| formula | space group | system | functional | remark | result | measured |
|---|---|---|---|---|---|---|
| cadmium bromide | - | nanosheet, on the lattice of CdCl2 | r2SCAN | - | ionization energy 7.37 eV | - |
| In2SeS | - | nanosheet | r2SCAN | without LO-TO splitting | top optical phonon 276 cm-1 | - |
| In2GaSbAs2 | P3m1 | - | PBEsol | - | energy of formation -0.18 eV/atom | - |
| CdSbAlS4 | I-4 | at 4.5 GPa | PBEsol | - | lattice constant a 5.358 Å; lattice constant c 10.54 Å; density 4.275 g/cm³; mean distance to the nearest neighbour 2.334 Å; shortest distance from S to its first shell of neighbours 2.244 Å; longest distance from S to its first shell of neighbours 2.620 Å | - |
| Hf2N2S | P-3m1 | - | LDA | doubtful: it includes the strain energy of another functional's geometry | energy of formation -2.03 eV/atom | - |
| ZrAsBr | - | sheet, +1% biaxial strain in its plane | HSE06 | doubtful | ionization energy 6.81 eV | - |
| Au3Ag3Sn2 | Pmm2 | at 10 GPa | revPBE | - | volume 18.8 Å³/atom | - |
| BaSrF4 | Imma | - | PBE | - | density 4.470 g/cm³; mean distance to the nearest neighbour 2.576 Å; lattice constant a 8.594 Å; lattice constant b 12.12 Å; lattice constant c 8.587 Å | - |
| Rb | Im-3m | - | r2SCAN | - | elastic constant C44 1.87 GPa; Poisson's ratio (Hill average) 0.332 | C44 = 1.71 GPa (cubic, single crystal, 170 K), Poisson's ratio = 0.3 (bcc) |
| HfZr2TiN4 | Imm2 | +1.5% biaxial strain in the (001) plane | PBE | - | lattice constant a 3.176 Å; lattice constant b 10.97 Å; lattice constant c 5.367 Å; density 8.257 g/cm³; mean distance to the nearest neighbour 2.233 Å; shortest distance from Ti to its first shell of neighbours 2.217 Å | - |
| c-sodium thioantimonate | - | at 0.5 GPa | HSE06@PBE | - | calculated band gap 3.08 eV | - |
| Ga4TeSe2S | P3m1 | -4.5% biaxial strain in the (0001) plane, other dimensions held | PBE+D3(BJ) | - | lowest optical phonon at the zone centre (negative if imaginary) 25.61 cm⁻¹ | - |
| trinickel silicide | Pm-3m | +3.6% biaxial strain in the (111) plane | PBE | without LO-TO splitting | top optical phonon 328 cm-1 | - |
| thortveitite-type zinc pyrovanadate | - | at 3 GPa | GLLB-SC | - | mean electron mass 1.71 m_e | - |
| alpha-cristobalite silica | - | - | GLLB-SC | - | mean electron mass 0.58 m_e | SiO2 (amorphous): electron mass = 0.5 m_e (film, tunnelling effective mass, thermally grown thin oxide, Fowler-Nordheim tunnelling) |
| fluorite-type PtGa2 | Fm-3m | -0.8% biaxial strain in the (001) plane | PBE | without LO-TO splitting | top optical phonon 167 cm-1 | - |